DFT results

With DFT (PBEsol), we obtain for Mg1 Pt2 Y1 [P4/mmm, no. 123] a volume of 18.1 Å³ per atom.

With HSE12s, we obtain for Cu3 Zr2 [P4/nmm, no. 129] a volume of 16.4 Å³ per atom.

With DFT (PBEsol), we obtain for CsMgBr3 [P63/mmc] a volume of 31.9 Å³ per atom.

Calculations on Au3 Pd1 Ta2 [P4mm, no. 99] with OFR2 yield a volume of 16.6 Å³ per atom.

With vdW-DF3-opt1, we obtain for Li1 Se2 Y1 [P4/mmm, no. 123] a volume of 22.5 Å³ per atom.

Calculations on CoBiS [Pmn21] (+1.5% biaxial strain in the (010) plane) with r2SCAN+SOC yield a volume of 18.6 Å³ per atom.

Calculations on Ag1 Pt2 Y2 [Immm, no. 71] with DFT (r2SCAN) yield a volume of 21.3 Å³ per atom.

Calculations on Bi1 Lu1 Sc1 Te1 [P1, no. 1] with optPBE-vdW yield a volume of 28.1 Å³ per atom.